| formula | functional | remark | log10(k_1/s⁻¹), forward step, T = 200 °C | log10(k_1/s⁻¹), forward step, T = 300 °C | log10(k_1/s⁻¹), forward step, T = 400 °C | lg(k_rev/s⁻¹) at 300 °C, site-normalised, unit coverages |
|---|---|---|---|---|---|---|
| NH2(ads) → NH(ads) + H(ads) on the Mo(110) surface | harmonic transition-state theory on RPBE//rev-vdW-DF2 | - | 8.2 | 9.1 | 9.7 | 0.9 |
| CH3C(CH)CHC(CH2)CH3(ads) → CH3C(CH)CHC(CH)CH3(ads) + H(ads) on the Ru(10-15) surface | harmonic transition-state theory on r²SCAN+rVV10//rev-vdW-DF2 | the same calculation in rev-vdW-DF2 missed its lab check on barriers | 9.2 | 9.8 | 10.3 | 6.1 |